Calculated properties

At the HSE06 level, Sb₂Ti₄O₁₁ in C2/m, no. 12 shows a mean distance between the antimony site and the 5 closest atoms of 2.272 Å.